{"compound": "rhombohedral CdHg₂Zn₂Se₅", "space_group": "R3m, #160", "system": "ε_biax = +2.4% in the (0001) plane", "method": "DFT-HSE06", "calculated minimum direct energy gap [eV]": 0.793}